Calculated properties

A neutral Ga interstitial in Ga3AlAs4 [Amm2] (32-atom cell) was studied in GGA-PBEsol, where its maximum host-atom displacement Δr_max equals 0.209 Å.
A neutral native Li interstitial in layered α-LiAlO2 (52-atom cell) was studied in GGA-PBEsol, where its maximum host-atom displacement Δr_max equals 0.438 Å.
A neutral O-site vacancy (4-fold site) in ordered Hf0.75Ti0.25O2 [I-42m, #121] (24-atom cell) was studied in GGA-PBEsol, where its maximum host-atom displacement Δr_max equals 0.199 Å.
A neutral H interstitial in LaPb3 [P4/mmm] (under +1% of biaxial strain in the (001) plane, 32-atom cell) was studied in GGA-PBEsol, where its maximum host-atom displacement Δr_max equals 0.135 Å.
Within GGA-PBE, a neutral interstitial O atom in ordered Ge1.5Si1.5N4 [C2, #5] (28-atom cell) is found to have a maximum host-atom displacement Δr_max of 0.537 Å.
Within GGA-PBEsol, a neutral native P interstitial in Al3InPAs3 [Pm, #6] (32-atom cell) is found to have a maximum host-atom displacement Δr_max of 1.145 Å.
Within GGA-PBE, a neutral interstitial H atom in ordered ZnS0.5Se0.5 [R3m, #160] (28-atom cell) is found to have a maximum host-atom displacement Δr_max of 0.554 Å.
Within GGA-PBE, a neutral O-site vacancy (4-fold site) in HfZr2TiO8 [I-4, #82] (24-atom cell) is found to have a maximum host-atom displacement Δr_max of 0.176 Å.
Within GGA-PBEsol, a neutral interstitial H atom in InGaAl2Sb4 [Pmm2, #25] (32-atom cell) is found to have a maximum host-atom displacement Δr_max of 0.625 Å.
Within GGA-PBEsol, a neutral Se interstitial in zinc-blende CdSe [F-43m] (32-atom cell) is found to have a maximum host-atom displacement Δr_max of 1.268 Å.
Within GGA-PBE, a neutral interstitial N atom in fcc Ni (27-atom cell) is found to have a maximum host-atom displacement Δr_max of 0.074 Å.
A neutral native Sb interstitial in LiSbSe2 [P21/m, #11] (32-atom cell) was studied in GGA-PBE, where its maximum host-atom displacement Δr_max equals 3.461 Å.